Calculated properties

Compound & Space group & Functional & Result \\
\hline
Ti$_2$CH & R-3m & r²SCAN & ρ$_{calc}$ 4.55 g cm⁻³; cohesive energy per atom 5.60 eV/atom; density of states at the Fermi level 0.557 per eV per atom \\
Ir8 K24 O33 & Cmm2 & r²SCAN & ρ$_{calc}$ 4.34 g cm⁻³; ΔE vs. competing phases 7 meV/atom; cohesive energy per atom 4.01 eV/atom \\
BiReO5 & P-1 & rev-vdW-DF2 & ρ$_{calc}$ 6.84 g cm⁻³ \\
SrPb6Cu2S8 & C222 & r²SCAN & ρ$_{calc}$ 6.77 g cm⁻³; ΔE vs. competing phases 41 meV/atom; cohesive energy per atom 3.70 eV/atom \\
Ag16 Cd8 Ge7 Pt1 S32 & P1 & r2SCANh & ρ$_{calc}$ 4.94 g cm⁻³; ΔE vs. competing phases 38 meV/atom \\
ilmenite-type zinc metastannate & R-3 & r²SCAN & ρ$_{calc}$ 6.76 g cm⁻³; ΔE vs. competing phases 55 meV/atom; cohesive energy per atom 4.37 eV/atom \\
Al9 Co2 Nb8 & P-6m2 & r²SCAN & ρ$_{calc}$ 6.23 g cm⁻³; ΔE vs. competing phases 4 meV/atom; cohesive energy per atom 5.34 eV/atom; density of states at the Fermi level 0.46 per eV per atom \\
In8 Pd5 & Pm-3m & r²SCAN & ρ$_{calc}$ 9.05 g cm⁻³; cohesive energy per atom 3.55 eV/atom; density of states at the Fermi level 0.36 per eV per atom \\
Mn2 Mo1 N3 & P6$_3$/mmc & r²SCAN & ρ$_{calc}$ 7.04 g cm⁻³; ΔE vs. competing phases 18 meV/atom; cohesive energy per atom 5.02 eV/atom; density of states at the Fermi level 0.28 per eV per atom \\
Ge15 Se1 Ta48 & P1 & r²SCAN & ρ$_{calc}$ 14.83 g cm⁻³; ΔE vs. competing phases 11 meV/atom; cohesive energy per atom 7.24 eV/atom; density of states at the Fermi level 0.48 per eV per atom \\
scandium carbodiimide (Sc$_2$(CN$_2$)$_3$) & R-3c & r²SCAN & ρ$_{calc}$ 2.35 g cm⁻³; ΔE vs. competing phases -67 meV/atom; cohesive energy per atom 6.28 eV/atom \\
thortveitite-type calcium pyroarsenate & - & r²SCAN & ρ$_{calc}$ 3.59 g cm⁻³; ΔE vs. competing phases 9 meV/atom; cohesive energy per atom 4.98 eV/atom \\